Simulation summary

When the (111) surface plane of half-Heusler GeNiZr in F4̄3m (ISPIN = 1) is calculated with r²SCAN, the surface energy is 2.1 J m-2.
When the (010) surface plane of LaO₉PbSi₃Tl in P1̄ is calculated with r²SCAN, the surface energy is 0.3 J m-2.
We ran r²SCAN on the (011̄3) surface plane of Au₃Rb₃Zn₄ in P3̄m1 and found that its surface energy is 0.5 J m-2.
When the (010) surface plane of ordered Cd₀.₅Zn₀.₅Sb₂ in F222 is calculated with r2SCAN+rVV10, the surface energy is 0.5 J m-2.
When FeHO2 (lepidocrocite (γ), Cmcm) is measured, the mean surface energy is 0.62 J/m² (surface enthalpy, unhydrated surface). We ran r2SCAN+U+rVV10 on the (100) surface plane of γ-FeHO₂ in Cmc2₁ and found that its surface energy is 1.6 J m-2.
When the (100) surface of WOs in Pmma is calculated with r²SCAN, the surface energy is 2.7 J m-2.
When the (111) surface of LuHf3Pt4Sn4 in P-43m is calculated with r²SCAN, the surface energy is 1.6 J m-2.
We ran r²SCAN on the (110) surface plane of Al₂AuPd in Fm3̄m and found that its surface energy is 0.9 J m-2.
We ran r²SCAN on the (301) surface plane of CdSe in P4₂/mnm and found that its surface energy is 0.3 J m-2.
We ran r²SCAN on the (110) surface plane of OsSi₂ in Cmce and found that its surface energy is 1.7 J m-2.
We ran r²SCAN on the (110) surface plane of As₄Th₃ in P4/nmm and found that its surface energy is 0.9 J m-2.
We ran r²SCAN on the (112) surface plane of O₂PbU₂ in I4/mmm and found that its surface energy is 1.0 J m-2.
We ran r2SCAN+rVV10 on the (311) surface plane of SiTe₈W₄ in F4̄3m and found that its surface energy is 0.6 J m-2.
When the (201) surface plane of GeHoRu in Pnma is calculated with r²SCAN, the surface energy is 1.6 J m-2.
When the (101̄2) surface plane of C₂Mo₂Ti in P3̄m1 is calculated with r²SCAN, the surface energy is 2.4 J m-2.
When the (111) surface plane of AsMo₃Sb₄Te₂ in I4/mmm is calculated with r2SCAN+rVV10, the surface energy is 1.3 J m-2.
When the (100) surface plane of LuPtSn in F4̄3m is calculated with r²SCAN, the surface energy is 1.3 J m-2.
We ran r2SCAN+rVV10 on the (001) surface plane of (NO)F·3HF in Cc (remark: may be polar) and found that its surface energy is 0.4 J m-2.
We ran r2SCAN+U on the (0001) surface of MnPtO3 in R-3 and found that its surface energy is 0.7 J m-2.
When the (101) surface plane of orthorhombic Cu₃Ge is calculated with r²SCAN, the surface energy is 1.1 J m-2.
We ran r2SCAN+rVV10 on the (102) surface of (C2H6)(CH4)(HCl)2(PCl2F) in P1 (remark: perhaps lowered by a distortion) and found that its surface energy is 0.1 J m-2.
When the (122) surface plane of Bi₁₁La₁₃O₂₄Se₁₂ in Amm2 is calculated with r²SCAN, the surface energy is 0.7 J m-2.
We ran r²SCAN on the (011) surface plane of Mg₂Re₄Si₅ in Ibam and found that its surface energy is 1.8 J m-2.
We ran r2SCAN+rVV10 on the (213̄1) surface plane of Cd₇Ge₃₉K₂Sr₆ in R3 (remark: perhaps lowered by a distortion) and found that its surface energy is 0.8 J m-2.